Computed values

Al adatom on free-standing monolayer InSe
functional: dielectric-dependent range-separated hybrid r2SCAN
remark: the defect holds the carrier little better than the perfect sheet does; a charge is only barely stable; such values missed their lab check
ε(+2/+1) − Ev: 0.31 eV
Ec − ε(+2/+1): 2.87 eV
ε(+2/+1) − E_vac: -6.64 eV

InGaZnO4 (P2/m), Mg on Zn's site next to Zn on Ga's site, Ga and Zn ordered in rows, charge 0, spin 1/2, about C1 symmetry, nucleus: Ga with 5 O at 1.88 to 2.00 Å, 1.94 Å from the atom with the most spin
functional: DFT-HSE06
remark: the isotropic part lacks core polarization
⁶⁹Ga isotropic hyperfine coupling: -66.9 MHz
dipolar hyperfine coupling T(⁶⁹Ga) (A∥ = A_iso + 2T): 1.12 MHz